Computed values

Calculations on Ge-site vanadium in stannite ZnCu2GeS4 (1 in every 4 substituted) with DFT (r2SCAN) yield a M_tot per cell of 1 μB and a maximum atom-resolved spin moment of 1.234 μB. With DSH, we obtain for a neutral Hg vacancy (V(Hg)) in ZnHgCd2Te4 in No. 6 (32 atoms per supercell) (remark: doubtful) a M_tot per cell of 2 μB. Calculations on Pd substituting for Ga (site 1 of 2) in CaGa4O7 in C2/c (12.5% Pd) with HLE17 yield a M_tot per cell of 1 μB and a maximum atom-resolved spin moment of 0.516 μB. Calculations on In-site vanadium (4-fold site) in In7Pt3 in No. 229 (1 in every 28 substituted) with HSE12s (remark: doubtful) yield a M_tot per cell of 3.097 μB. With HISS, we obtain for S substituting for O (next to 6 Ba) in Ba3NiO5 in I4/mcm (1 in 20) a M_tot per cell of 16 μB and a maximum atom-resolved spin moment of 2.146 μB. Calculations on Ba-site K (K(Ba)) in NiBa3O4 in No. 167 (1 in every 12 substituted) with DFT (r2SCAN) yield a M_tot per cell of 9 μB and a maximum atom-resolved spin moment of 1.535 μB. Calculations on a neutral Mg antisite on the Ti site (Mg(Ti)) in Ti2Mg2SrO7 in No. 44 (24 atoms per supercell) with DFT-PBEsol (remark: doubtful: the moment doesn't fit the electron count, so bands are partly filled on this k-mesh) yield a M_tot per cell of 1.875 μB and a maximum atom-resolved spin moment of 0.353 μB. With r²SCAN+D3(BJ)-ATM, we obtain for Ag-site Hg (Hg(Ag)) in AgAuK2O4 in No. 6 (1 in every 4 substituted) (remark: doubtful: it relaxed to a cell whose proportions differ from the given one's by over 8%) a M_tot per cell of 1 μB and a maximum atom-resolved spin moment of 0.238 μB. Calculations on a neutral P vacancy (V(P)) (site 4 of 5) in a sheet of AsP5 (30 atoms per supercell) with DFT (r2SCAN) yield a M_tot per cell of 1 μB and a maximum atom-resolved spin moment of 0.289 μB. With DFT-PBEsol, we obtain for Fe-site Co (Co(Fe)) in SnFeNb6 in No. 200 (1 in every 4 substituted) (remark: doubtful) a M_tot per cell of 2.677 μB. Calculations on a neutral S vacancy (V(S)) (site 3 of 3) in AlFeGd3S7 in No. 173 (24 atoms per supercell) with DFT (r2SCAN) yield a M_tot per cell of 48 μB and a maximum atom-resolved spin moment of 6.991 μB. Calculations on Ni-site Pd (Pd(Ni)) in NiCa2N2 in No. 139 (1 in every 6 substituted) with GAM (remark: doubtful: a missing or small moment may come from starting with too little spin, or none) yield a M_tot per cell of 1.904 μB. Calculations on Ca-site Sb (Sb(Ca)) in V2CaO5 in No. 59 (1 in every 4 substituted) with DFT (r2SCAN) (remark: doubtful) yield a M_tot per cell of 0.011 μB and a maximum atom-resolved spin moment of 1.166 μB. With DFT (r2SCAN), we obtain for W-site Pb (Pb(W)) in 2H-WTe2 in No. 194 (1 in every 8 substituted) (remark: doubtful: the moment doesn't fit the electron count, so bands are partly filled on this k-mesh) a M_tot per cell of 1.458 μB and a maximum atom-resolved spin moment of 0.388 μB. Calculations on Ga-site Cu (Cu(Ga)) (4-fold site) in monoclinic Ga2O3 (1 in every 12 substituted) with DFT (r2SCAN) yield a M_tot per cell of 2 μB and a maximum atom-resolved spin moment of 0.970 μB. Calculations on Cu-site Bi (Bi(Cu)) in a sheet of CrCu2Se4 (1 in every 8 substituted) with DFT (r2SCAN) yield a M_tot per cell of 2 μB and a maximum atom-resolved spin moment of 1.593 μB.